Co2CaBP in I4mm by PBEsol → density of states within about 0.4 eV of the Fermi level 0.439 states/eV per atom
SiSn in Pmna by HSE06 → density of states within about 0.4 eV of the Fermi level 0.072 states/eV per atom